{"compound": "PbUO4", "space_group": "Pbcm", "system": "U on Pb's site", "method": "r²SCAN with HSE06 band edges", "remark": "further charges may be stable", "300 K emission peak width (FWHM) for capture of a CBM electron by the +3 charge state [eV]": 0.46}
{"compound": "Ba2OSe", "space_group": "Pmn21", "system": "N-on-Se substitution (N_Se)", "method": "r²SCAN+rVV10 with HSE06 band edges", "unpaired-spin count for q = +1": 2, "unpaired-spin count for q = 0": 1, "unpaired-spin count for q = -1": 0.00}